At the non-spin-polarized r2SCAN+rVV10//rev-vdW-DF2 in VASP level, the reaction H2* + Cl* → HCl* + H* on Mo3Si(110) (remark: the same calculation in rev-vdW-DF2 missed its lab check; these minima needn't be the lowest) shows a forward reaction barrier relative to the local minimum directly before the TS of 1.041 eV and an E$_{a}$,rev from the local minimum directly following the TS of 0.060 eV.

According to non-spin-polarized r2SCAN+rVV10//rev-vdW-DF2, the BHN(CH$_{3}$)$_{2}$* fragmentation step giving N(CH$_{3}$)$_{2}$* + BH* on an W(110) slab (remark: the same calculation in rev-vdW-DF2 missed its lab check; these minima needn't be the lowest) has a forward reaction barrier relative to the local minimum directly before the TS of 1.067 eV and an E$_{a}$,rev from the local minimum directly following the TS of 1.027 eV.

At the non-spin-polarized r2SCAN+rVV10//rev-vdW-DF2 level, scission of surface-bound CC(C)O into surface-bound CCO and a carbon adatom on Mo(110) (remark: the same calculation in rev-vdW-DF2 missed its lab check; these minima needn't be the lowest) shows a forward reaction barrier relative to the local minimum directly before the TS of 0.295 eV and an E$_{a}$,rev from the local minimum directly following the TS of 1.222 eV.

At the non-spin-polarized r2SCAN+rVV10//rev-vdW-DF2 in VASP level, the reaction C2* → 2 C* on CoAl(110) (remark: the same calculation in rev-vdW-DF2 missed its lab check; these minima needn't be the lowest) shows a forward reaction barrier relative to the local minimum directly before the TS of 0.769 eV and an E$_{a}$,rev from the local minimum directly following the TS of 0.556 eV.

At the non-spin-polarized r2SCAN+rVV10//rev-vdW-DF2 in VASP level, the reaction CH2NH* → CH2* + NH* on C49-TiSi2(021) (remark: the same calculation in rev-vdW-DF2 missed its lab check; these minima needn't be the lowest) shows a forward reaction barrier relative to the local minimum directly before the TS of 0.267 eV and an E$_{a}$,rev from the local minimum directly following the TS of 1.391 eV.

According to non-spin-polarized r2SCAN+rVV10//rev-vdW-DF2 in VASP, the reaction CH3CH2C* → CH3CHC* + H* on tetragonal MoSi2(112) (remark: the same calculation in rev-vdW-DF2 missed its lab check; these minima needn't be the lowest) has a forward reaction barrier relative to the local minimum directly before the TS of 1.214 eV and an E$_{a}$,rev from the local minimum directly following the TS of 1.155 eV.

At the non-spin-polarized r2SCAN+rVV10//rev-vdW-DF2 level, the loss of one I atom from adsorbed CH$_{3}$I to the Ir(111) surface, leaving CH$_{3}$* and I* (remark: the same calculation in rev-vdW-DF2 missed its lab check; these minima needn't be the lowest) shows a forward reaction barrier relative to the local minimum directly before the TS of 0.485 eV and an E$_{a}$,rev from the local minimum directly following the TS of 1.994 eV.

At the non-spin-polarized r2SCAN+rVV10//rev-vdW-DF2 in VASP level, AlH$_{2}$(N(CH$_{3}$)$_{3}$)* → AlH$_{2}$* + N(CH$_{3}$)$_{3}$* on the Ru(0001) surface (remark: the same calculation in rev-vdW-DF2 missed its lab check; these minima needn't be the lowest) shows a forward reaction barrier relative to the local minimum directly before the TS of 1.556 eV and an E$_{a}$,rev from the local minimum directly following the TS of 0.595 eV.

At the non-spin-polarized r2SCAN+rVV10//rev-vdW-DF2 in VASP level, the reaction Ir(C2H5)(CO)3* + H* → Ir(CO)3* + C2H6* on IrAl(110) (remark: the same calculation in rev-vdW-DF2 missed its lab check; these minima needn't be the lowest) shows a forward reaction barrier relative to the local minimum directly before the TS of 0.435 eV and an E$_{a}$,rev from the local minimum directly following the TS of 1.050 eV.